Simulation summary

SrPb4SeS4 [Imm2]; GAM; mixing energy relative to SrPb4Se5 and SrPb4S5 in the Immm structure: 0.009 meV/atom